Q: What does DFT (r2SCAN) give for Hf5 Mn1 Rh4 [P4/mmm, No. 123]?
A: The heat of formation is -0.74 eV atom⁻¹.

Q: What does DFT (PBE) give for C2 Cr4 Ni9 Tb3 [P6/mmm, No. 191]?
A: The heat of formation is -0.11 eV atom⁻¹.